{"compound": "SrKTlO₂", "space_group": "C2/m", "method": "r²SCAN+D3(BJ)", "volume [Å³ per atom]": 20.6}
{"compound": "Ta₃Rh₅", "space_group": "Cmmm", "system": "biaxial ε∥ = +0.8%, (001) plane", "method": "BEEF-vdW", "volume [Å³ per atom]": 15.7}
{"compound": "Al₄CSO₃", "space_group": "Cmc2₁", "method": "MACE-MPA-0+D3(BJ) (machine-learned potential)", "volume [Å³ per atom]": 13.3}
{"compound": "SnGe3S4", "space_group": "P3m1", "method": "LDA", "volume [Å³ per atom]": 21.8}
{"compound": "MnWF₆", "space_group": "R3̄", "method": "HSE12s", "volume [Å³ per atom]": 15.8}
{"compound": "ZrRuSn", "space_group": "P6̄2m", "method": "optB86b-vdW", "volume [Å³ per atom]": 18.6}
{"compound": "TaRu₃Al₂", "space_group": "P4/mmm", "method": "MS-B86bl", "volume [Å³ per atom]": 14.2}
{"compound": "TiRu₅", "space_group": "Cmmm", "method": "PET-OMat-S (machine-learned potential)", "volume [Å³ per atom]": 14.2}